We ran DFT (r2SCAN) on Mg₂GaSbN₄ [Pmn2₁] and found that its enthalpy of formation is -0.56 eV/atom.
We ran DFT (r2SCAN) on Rb₂KZrSeIF₄ [I4mm] and found that its enthalpy of formation is -2.81 eV/atom.
When Ba₂Ta₄Se₃S₅ [Pm] is calculated with r2SCAN+rVV10, the enthalpy of formation is -1.52 eV/atom.
When Li₃La₂V₄O₁₂ [Cmmm] is calculated with DFT (r2SCAN), the enthalpy of formation is -2.86 eV/atom.
We ran r2SCAN+rVV10 on NiWS4 [Ibam] and found that its enthalpy of formation is -0.43 eV/atom.
We ran DFT (r2SCAN) on Si₃BN₅ [P3] and found that its enthalpy of formation is -1.16 eV/atom.
We ran r2SCAN+rVV10 on FeNi2Bi [Amm2] and found that its enthalpy of formation is -0.03 eV/atom.
When Nb₄Si₃ [I4/mcm] is calculated with DFT (r2SCAN), the enthalpy of formation is -0.38 eV/atom.
We ran DFT (r2SCAN) on ZrPdB [P3̄m1] and found that its enthalpy of formation is -0.70 eV/atom.
When Sc₃MgPtP₅ [P3m1] is calculated with r2SCAN+rVV10, the enthalpy of formation is -1.19 eV/atom.
When Ra₅Pb₂Te₄ [R3̄m] is calculated with DFT (r2SCAN), the enthalpy of formation is -1.58 eV/atom.
When SrPb₂SnTeSe₂S [Pmmm] is calculated with r2SCAN+rVV10, the enthalpy of formation is -0.92 eV/atom.
We ran DFT (r2SCAN) on SrSn₂Se₅ [Pna2₁] and found that its enthalpy of formation is -0.87 eV/atom.
When Ag₂ScSbO₅ [Pnna] is calculated with r2SCAN+rVV10, the enthalpy of formation is -1.73 eV/atom.
When MgNiFeRuO₆ [R3] is calculated with hybrid DFT (HSE06), the enthalpy of formation is -1.62 eV/atom.
We ran r2SCANh on Ba₁₂Lu₅Bi₉O₄₂ [C2/m] and found that its enthalpy of formation is -2.30 eV/atom.